Computed values

The (100) surface of MgLaSn in P4/nmm (9.2 Å film) was studied in optB88-vdW, where its theoretical energy band gap equals 0.00 eV. Within LDA, tetragonal BaYPt2 in P4/mmm is found to have a theoretical energy band gap of 0.00 eV. Within r2SCAN+SOC, a hexagonal Sr6PtBi2(10-10) slab in P-62m (thickness t = 22.9 Å) is found to have a theoretical energy band gap of 0.00 eV. Within r2SCAN+D3(BJ)+SOC, an orthorhombic Sc2InN3(0 1 0) slab in Pmmn (thickness t = 9.1 Å) is found to have a theoretical energy band gap of 1.44 eV. Within r2SCAN, the (110) surface of Zr2Ti2CrN5 in I4mm (8.7 Å film) (remark: not the ground state) is found to have a theoretical energy band gap of 0.00 eV. an orthorhombic Sc3InGaN5(0 1 0) slab in Imm2 (thickness t = 9.0 Å) was studied in HSE06, where its theoretical energy band gap equals 2.07 eV. orthorhombic MnGa3 in Fmmm was studied in HISS, where its theoretical energy band gap equals 0.00 eV. orthorhombic Sc2Ga3AlN6 in Cmmm was studied in HSE06, where its theoretical energy band gap equals 1.70 eV. Within HSE06, the (101) surface of AgTaO3 in P4/mbm (4.8 Å film) (remark: doubtful: the cells may differ in a second way, such as a distortion that only some of them made, so their differences needn't come from the stated change) is found to have a theoretical energy band gap of 3.67 eV. monoclinic Nb2SnO6 in C2/m was studied in M11, where its theoretical energy band gap equals 8.06 eV. In experiments on Nb2SnO6 (C2/c), the optical gap is 2.3 eV (powder, diffuse reflectance). Within r2SCAN+D3(BJ), a sheet of trigonal Mg2Al2Se3Te2 in P-3m1 (2-layer stack) is found to have a theoretical energy band gap of 2.29 eV. a tetragonal GaAl4N2P3(1 0 0) slab in I-4m2 (thickness t = 7.2 Å) was studied in HISS, where its theoretical energy band gap equals 1.64 eV. Within r2SCAN+SOC, a monoclinic CaYAgS3(0 0 1) slab in P21/m (thickness t = 8.8 Å) is found to have a theoretical energy band gap of 1.70 eV. trigonal BaLaNi2As2 in P-3m1 was studied in r2SCAN, where its theoretical energy band gap equals 0.00 eV. Within DD-r2SCANH, cubic Na2LiRhH6 in Fm-3m is found to have a theoretical energy band gap of 5.32 eV. Within r2SCAN, the (010) surface of Sn2Si3C4Ge in Imm2 (3.4 Å film) is found to have a theoretical energy band gap of 0.00 eV. a trigonal SrIrGaO6(11-20) slab in P312 (thickness t = 5.1 Å) was studied in HSE06, where its theoretical energy band gap equals 2.02 eV. an orthorhombic VIr5(1 0 0) slab in Cmmm (thickness t = 5.7 Å) was studied in HSE06, where its theoretical energy band gap equals 0.00 eV. monoclinic CuZn2BSe4 in C2 was studied in LDA, where its theoretical energy band gap equals 0.86 eV. Within HSE06, tetragonal BaMnAlIn2 in P4/mmm is found to have a theoretical energy band gap of 0.00 eV. a rhombohedral Sr4HgPb2(0001) slab in R-3m (thickness t = 9.2 Å) was studied in HSE12, where its theoretical energy band gap equals 0.55 eV. orthorhombic TiV5 in Cmmm was studied in r2SCAN+D3(BJ), where its theoretical energy band gap equals 0.00 eV. a trigonal ScAgSe2(10-10) slab in P-3m1 (thickness t = 16.7 Å) was studied in r2SCAN, where its theoretical energy band gap equals 1.07 eV. Within PBEsol, orthorhombic Y8ON5 in Cmmm (remark: doubtful: it relaxed to a cell whose proportions differ from the given one's by over 8%) is found to have a theoretical energy band gap of 0.00 eV.